Within HSE, W on the Ge site in hexagonal MnCoGe in P63/mmc (substitution level 1/12) is found to have a density of electronic states g(E) within roughly 0.4 eV on either side of the Fermi level of 0.297 states/eV per atom, a spin polarisation of the electronic states near the Fermi level of -20.20 %, a cell spin magnetic moment of 51.53 μ_B and a largest single-site spin moment (m_max) of 3.775 μ_B. tetragonal CaCo2Sb2 in I4/mmm was studied in optPBE-vdW, where its density of electronic states g(E) within roughly 0.2 eV on either side of the Fermi level equals 0.570 states/eV per atom, its spin polarisation of the electronic states near the Fermi level equals 6.58 % and its largest single-site spin moment (m_max) equals 0.710 μ_B. Within HSE, Tl on the In site (site 2 of 2) in hexagonal Zr3In in P63/mmc (substitution level 1/8) (remark: doubtful: it includes the strain energy of another functional's geometry) is found to have an energy of substitution of 0.53 eV. Within vdW-DF3-opt2, the hexagonal Y3NiZn2Al3 (10-10) surface in P-62m (6.0 Å slab) (remark: doubtful: it includes the strain energy of another functional's geometry) is found to have a surface energy per unit area of 1.48 J/m2. La4Au2Ag3 in P-3m1 was studied in HSE, where its density of electronic states g(E) within roughly 0.2 eV on either side of the Fermi level equals 0.623 states/eV per atom. rhombohedral MgLu2TiO6 in R-3 was studied in HISS (remark: doubtful), where its m_e* equals 2.17 m0. the monoclinic Hf4NiGe4 (110) surface in C2/m (3.5 Å slab) was studied in HSE, where its WF equals 4.48 eV. An isolated sheet of monoclinic ordered W0.5Mo0.5S2 in Cm (2 ML) was studied in r2SCAN+D3(BJ) (remark: doubtful), where its electron affinity (EA) equals 4.24 eV. A neutral Ag vacancy (12-fold site) in MgAg5Zn in P4/mmm (28-atom cell, from the pure elements) was studied in mBEEF (remark: doubtful: it includes the strain energy of another functional's geometry), where its defect formation enthalpy ΔH_f equals 0.80 eV. Within PBEsol+DMFT, hexagonal Y6CoSb2 in P-62m is found to have a maximum long-time d-shell magnetic moment in the paramagnetic phase of 0.238 μ_B, a largest equal-time local magnetic moment of any d shell of 1.490 μ_B and a m*/m_band of 1.068. Within HSE, cubic Ta3Mo13 in Pm-3m is found to have a V/N of 15.8 Å³/atom. Within HSEsol, the monoclinic Ge2Bi2Se5 (010) surface in Cm (8.6 Å slab) is found to have an electron affinity (EA) of 4.30 eV. Within PET-OMat-S (machine-learned potential), a neutral Na-on-Ru antisite in monoclinic NaSr2RuO6 in P21/c (relative to the pure elements, supercell of 40 atoms) is found to have a defect formation enthalpy ΔH_f of 8.04 eV. Within OFR2, tetragonal Ti2TaSi2 in P4/mbm is found to have a density of electronic states g(E) within roughly 0.2 eV on either side of the Fermi level of 0.439 states/eV per atom. Within mBEEF, the cubic FrK2As (110) surface in Fm-3m (11.7 Å slab) is found to have a VBM depth below vacuum of 2.39 eV. The (010) surface of ZrTi2WN2 in Amm2 (10.4 Å film) was studied in GGA-PBEsol, where its WF equals 3.57 eV.